DFT results

Within r2SCAN meta-GGA, Ca3Cu2O5 [Immm] is found to have a mean phonon frequency (Ca) of 221 cm-1, a mean phonon frequency (Cu) of 231 cm-1 and a mean phonon frequency (O) of 374 cm-1. chalcopyrite ZnGeN2 was studied in r2SCAN meta-GGA, where its mean phonon frequency (Zn) equals 189 cm-1, its mean phonon frequency (Ge) equals 282 cm-1 and its mean phonon frequency (N) equals 597 cm-1. Within r2SCAN+rVV10, RbBeI3 [C2/m] is found to have a mean phonon frequency (Rb) of 53 cm-1, a mean phonon frequency (Be) of 408 cm-1 and a mean phonon frequency (I) of 72 cm-1. Within r2SCAN meta-GGA, SrSbO2F [P2_1/m] is found to have a mean phonon frequency (Sr) of 140 cm-1, a mean phonon frequency (Sb) of 163 cm-1, a mean phonon frequency (O) of 404 cm-1 and a mean phonon frequency (F) of 222 cm-1.